Calculated properties

triclinic Gd5Co2O12 in P1, triclinic by r2SCAN+U shifted to the HSE06 gap => refractive index at long wavelengths 2.45, electronic permittivity 6.00, refractive index at 589 nm 2.79, birefringence at long wavelengths 0.214, birefringence at 589 nm 0.964, onset of direct absorption at 1 per μm 1.78 eV
hexagonal Zr7Ir3 in P63mc, hexagonal by r2SCAN meta-GGA => elastic constant (C11) 185 GPa, elastic constant (C12) 99.2 GPa, elastic constant (C13) 100 GPa, elastic constant (C33) 149 GPa, elastic constant (C44) 34.8 GPa
monoclinic MnAmOTe2 in C2/m, monoclinic by HSE06 hybrid DFT => calculated band gap 0.00 eV
orthorhombic SrCaGaGe in Amm2, orthorhombic by r2SCAN meta-GGA => shear modulus 32.2 GPa, Young's modulus 76.7 GPa, Poisson ratio 0.19, density 4.05 g/cm³, hydrostatic bulk modulus 41.2 GPa, universal anisotropy index 0.22
Cu3InCr8S16 in R3m by r2SCAN meta-GGA => elastic constant (C11) 151 GPa, elastic constant (C12) 70.2 GPa, elastic constant (C13) 63.1 GPa, elastic constant (C33) 156 GPa, elastic constant (C44) 36.5 GPa, elastic constant (C14) -4.8 GPa
triclinic Na2MnAuBr6 in P1, triclinic by r2SCAN+U+rVV10 => mean Bader charge (Na) 0.88 e, mean Bader charge (Mn) 1.41 e, mean Bader charge (Au) 0.27 e, mean Bader charge (Br) -0.57 e
tetragonal CaHfRh in P4/nmm, tetragonal by r2SCAN meta-GGA => states at the Fermi level per eV per atom of its element (Ca 3d) 0.52, states at the Fermi level per eV per atom of its element (Hf 5d) 1.45, states at the Fermi level per eV per atom of its element (Rh 4d) 0.32
Sc2AgSn in Fm-3m by r2SCAN meta-GGA => reflectance (450 nm) 41 %, reflectance (550 nm) 43 %, reflectance (633 nm) 50 %, reflectance (650 nm) 50 %
tetragonal Y2Pt4Ge3Si in P-4m2, tetragonal by r2SCAN meta-GGA => unscreened plasma energy of free electrons 4.88 eV, least unscreened plasma energy over polarisations 3.74 eV, lowest plasmon 17.86 eV, plasmonic quality −ε1/ε2 at 633 nm 0.08, sunlight absorbed by an opaque piece 44 %, daylight through a 10 nm film 37 %
rhombohedral Zr2FeIr3 in R-3m, rhombohedral by r2SCAN meta-GGA => largest spin moment within a sphere 2.91 μB
Rb2CeU3O12 in R-3m by r2SCAN meta-GGA => field gradient Vzz (Rb) -0.064 ×10²¹ V/m², field gradient's asymmetry (Rb) 0.00, quadrupole coupling size (Rb) 0.207 MHz, highest NQR line (Rb) 0.104 MHz, field gradient Vzz (Ce) 6.95 ×10²¹ V/m², field gradient's asymmetry (Ce) 0.00
BaSrNp2O6 in Cmmm by r2SCAN meta-GGA => electron density of states mass 2.4 m_e, effective density of conduction states at 300 K 9.5e+19 per cm³, distance to the next conduction band of its spin 0.04 eV, hole mass 2.5 m_e, hole density of states mass 4.0 m_e, effective density of valence states at 300 K 2e+20 per cm³
trigonal RbAgGa2Cl8 in P-3, trigonal by r2SCAN+rVV10 => volume 26.4 Å³ per atom
tetragonal Ce2Pd2Cd in P4/mbm, tetragonal by r2SCAN meta-GGA => mean Bader charge (Ce) 1.41 e, mean Bader charge (Pd) -1.18 e, mean Bader charge (Cd) -0.47 e
monoclinic TbBiI6 in C2, monoclinic by r2SCAN+rVV10 => hole mass (at 7° from the normal to the bc plane) 1.1 m_e, hole mass (at 7° from c) 1.8 m_e, hole mass (along b) 2.4 m_e
monoclinic Li3ScPu2Te6 in C2/m, monoclinic by r2SCAN+rVV10 => mean electron effective mass 18.00 electron masses